Computed values

| Compound | Space group | Case | Theory | Remark | Result |
|---|---|---|---|---|---|
| C6NbSc3Ta2(0 1 0) | C2/m, no. 12 | 9.5 Å film | HSE06 | - | density of electronic states g(E) within roughly 0.2 eV on either side of the Fermi level 0.093 states/eV per atom |
| BCo4La | P6/mmm, no. 191 | substitutional Gd on the La site (GdLa) (18-fold site), 1 in 6 | HSE06 | doubtful: the cell isn't fully relaxed | density of electronic states g(E) within roughly 0.4 eV on either side of the Fermi level 0.348 states/eV per atom; spin polarization near EF -7.19 %; cell spin magnetic moment 45.09 Bohr magnetons; highest spin magnetic moment among all atomic sites 6.824 Bohr magnetons |
| CuSeSrTe2Y | Cmcm, no. 63 | - | HSE06 | - | strong optical absorption onset E_onset at 10 μm⁻¹ 2.933 eV; reflectivity R(λ = 589 nm) 26.93 %; index of refraction at 589 nm 3.151; extinction coefficient at 589 nm 0.130; index of refraction at 193 nm 2.165; extinction coefficient at 193 nm 1.889 |
| purple plague (Al2Au) | - | substitutional Mg on the Al site (MgAl), 12.5% Mg | optB88-vdW | doubtful | density of electronic states g(E) within roughly 0.4 eV on either side of the Fermi level 0.372 states/eV per atom |